DFT results

- Pt₂AgAuGa₄ (space group No. 6), (010)-plane biaxial strain: +2%, cell clamped out of plane: r²SCAN DOS within ~0.2 eV of E_F 0.258 states/eV per atom, mean in-plane normal stress in the tension-positive convention 4.976 GPa